single gas-phase pair of neutral Mo and In atoms, most stable electronic state found, E = 0 for the dissociated atoms by scalar-relativistic CCSD(T) (remark: not checked against measurements) -> interaction energy (0.4 Å apart) 5631.8 eV, interaction energy (0.45 Å apart) 4016.9 eV, interaction energy (0.5 Å apart) 2970.6 eV, interaction energy (0.6 Å apart) 1709.6 eV, interaction energy (0.7 Å apart) 1000.7 eV, interaction energy (0.8 Å apart) 587.6 eV
an isolated pair of neutral Se and La atoms, lowest electronic state found, relative to the separate atoms by scalar-relativistic MP2 (remark: not checked against measurements) -> interaction energy (0.4 Å apart) 5178.3 eV, interaction energy (0.45 Å apart) 3656.9 eV, interaction energy (0.5 Å apart) 2676.8 eV, interaction energy (0.6 Å apart) 1539.2 eV, interaction energy (0.8 Å apart) 555.6 eV, interaction energy (0.9 Å apart) 349.0 eV